DFT results

RPBE run on a Si dangling bond (backed by three O) near the interface of SiO2 on the polar faces of 4H-SiC, 4.6 Å into the amorphous SiO2 from interface 1, the Si face, (0001), of 4H-SiC against SiO2, total charge 0, reaction: Si-H + H2S → Si-SH + H2 (remark: one path at one site in one model; an end point may not be fully relaxed; not checked against measurements) finished: forward barrier = 1.69 eV
RPBE run on single oxygen vacancy near the interface between (100)-oriented orthorhombic HfO2 and the amorphous SiO2 beneath it, 1.9 Å into the amorphous SiO2 from interface 1, total charge 0, reaction: Si-Si + H2 → Si-H + H-Si (remark: one path at one site in one model; may include a change elsewhere in the stack; not checked against measurements) finished: forward barrier = 2.50 eV
DFT-r2SCAN run on near-interface regular Si–O bond, a-Al2O3 on a-SiO2, 0.4 Å into the amorphous Al2O3 from interface 1, total charge 0, reaction: among the atoms of Si-O + a free H atom, a step that breaks Al-O, Al-O and Al-O and forms Al-O and O-H (remark: one path at one site in one model; a more direct path may be much lower; not checked against measurements) finished: forward barrier = 1.66 eV, reverse barrier = 0.44 eV
r²SCAN+rVV10 run on a Ge dangling bond (backed by three O) near the interface of GeO2 on Ge(110), 2.0 Å into the amorphous GeO2 from interface 2, total charge 0, reaction: Ge• + H2 → Ge-H + H (remark: one path at one site in one model; an end point may not be fully relaxed; not checked against measurements) finished: forward barrier = 1.21 eV
DFT-r2SCAN run on Si•(O₂Si) dangling bond near the Si(111)/SiO2 boundary, 1.4 Å into the amorphous SiO2 from interface 1, total charge 0, reaction: Si• + HCl → Si-Cl + H (remark: one path at one site in one model; the released atom ends up bonded, not free; the start was held apart, and is no minimum; more than one step, with one saddle converged; the path dips below its start; not checked against measurements) finished: forward barrier = 0.16 eV
DFT-HSE06 run on an O vacancy near the interface of Si4O5N2 on Si(001), 4.7 Å into the amorphous Si4O5N2 from interface 1, total charge 0, reaction: among the atoms of Si-Si + HF, a step that breaks F-H and forms Si-H and Si-F (remark: one path at one site in one model; a more direct path may be much lower; the start is hardly a minimum; the reactants have a lower arrangement; not checked against measurements) finished: forward barrier = 0.00 eV
RPBE run on a Ga dangling bond (backed by three N) near the interface of SiO2 on the polar faces of Al0.25Ga0.75N, 0.6 Å into the Al0.25Ga0.75N from interface 1, the metal face, (0001), of Al0.25Ga0.75N against SiO2, total charge 0, reaction: among the atoms of Ga-H + NH3, a step that breaks Ga-H, Ga-O and N-H and forms Al-N, Al-H, Ga-O and H-H (remark: one path at one site in one model; a more direct path may be much lower; the H2 is bound to the site; not checked against measurements) finished: forward barrier = 1.82 eV, reverse barrier = 0.92 eV
HISS run on O vacancy near the interface of a-SiO2 on ML MoS2, 2.5 Å into the amorphous SiO2 from interface 1, total charge 0, reaction: Si-Si + HCl → Si-Cl + H-Si (remark: one path at one site in one model; not checked against measurements) finished: forward barrier = 1.04 eV, reverse barrier = 3.23 eV, reaction energy (final less initial state) = -2.19 eV
DFT-r2SCAN run on vacant N site near the boundary between Al2O3 and GaN(0001), 3.5 Å into the GaN from interface 2, the N face, (000-1), of GaN against Al2O3, total charge +2, reaction: H in the N vacancy → the vacancy + H on a nearby anion (remark: one path at one site in one model; not checked against measurements) finished: forward barrier = 2.37 eV, reverse barrier = 1.29 eV, reaction energy (final less initial state) = 1.09 eV
DFT-r2SCAN run on oxygen vacancy near the a-Al2O3/β-Ga2O3(-201) interface, 3.1 Å into the β-Ga2O3 from interface 2, total charge +1, reaction: H in the O vacancy → the vacancy + H on a nearby anion (remark: one path at one site in one model; not checked against measurements) finished: forward barrier = 2.21 eV, reverse barrier = 1.10 eV, reaction energy (final less initial state) = 1.11 eV
DFT-HSE06 run on intact Al–O bond close to the Al2O3/In0.5Ga0.5As(001) interface with As termination, 1.0 Å into the amorphous Al2O3 from interface 1, the upper As-terminated (001) face of In0.5Ga0.5As against Al2O3, total charge 0, reaction: Al-O + NH3 → Al-NH2 + H-O (remark: one path at one site in one model; the bonds that change differ from those named; an end point may not be fully relaxed; not checked against measurements) finished: forward barrier = 2.85 eV
HISS run on normal Al-O bond near the interface of a-Al2O3 on a WSe2 monolayer, 1.8 Å into the amorphous Al2O3 from interface 1, total charge 0, reaction: among the atoms of Al-O + HF, a step that breaks Al-O and O-H and forms Al-F and O-H (remark: one path at one site in one model; a more direct path may be much lower; an end point may not be fully relaxed; may include a change elsewhere in the stack; not checked against measurements) finished: forward barrier = 0.78 eV, reverse barrier = 0.06 eV
HISS run on regular Si-O bond adjacent to the HfO2/Si(001) interface, 0.4 Å into the Si from interface 1, the upper (001) face of Si against HfO2, total charge 0, reaction: among the atoms of Si-O + HF, a step that breaks Si-O, Hf-O, O-Hf, O-H, Hf-F, Hf-O, O-Hf, Hf-O and Hf-F and forms Si-F, O-H, O-Hf, O-Hf, Hf-O, Hf-O and O-Hf (remark: one path at one site in one model; a more direct path may be much lower; may include a change elsewhere in the stack; not checked against measurements) finished: forward barrier = 2.87 eV, reverse barrier = 0.37 eV
DFT-r2SCAN run on V_O close to the interface of SiO2 with unstrained Si0.5Ge0.5(001), 0.1 Å into the Si0.5Ge0.5 from interface 1, total charge 0, reaction: Si-Si + H2 → Si-H + H-Si (remark: one path at one site in one model; the reactants have a lower arrangement; not checked against measurements) finished: forward barrier = 1.45 eV, reaction energy (final less initial state) = -0.28 eV
RPBE run on an O dangling bond (backed by one Hf) near the interface of amorphous HfO2 on monolayer WSe2, 1.2 Å into the amorphous HfO2 from interface 1, total charge 0, reaction: O-H → bare O + H on a nearby anion (remark: one path at one site in one model; not checked against measurements) finished: forward barrier = 1.61 eV, reverse barrier = 0.44 eV, reaction energy (final less initial state) = 1.16 eV
DFT-r2SCAN run on As dangling-bond defect (two Ga back bonds) in the near-interface region of the Al2O3/GaAs(001) stack with As-terminated GaAs, 0.7 Å into the GaAs from interface 1, the upper As-terminated (001) face of GaAs against Al2O3, total charge -1, reaction: As-H + H in a bond of the channel → bare As + H2 (remark: one path at one site in one model; the bonds that change differ from those named; the H2 is bound to the site; an end point may not be fully relaxed; more than one step, with one saddle converged; not checked against measurements) finished: forward barrier = 1.54 eV
HISS run on HfSiO4/Si(001) interface with a nearby oxygen vacancy, 7.1 Å into the amorphous HfSiO4 from interface 1, the upper (001) face of Si against HfSiO4, total charge 0, reaction: the O vacancy + H2 → 2 H on its cations (remark: one path at one site in one model; not checked against measurements) finished: forward barrier = 0.70 eV, reverse barrier = 1.39 eV, reaction energy (final less initial state) = -0.69 eV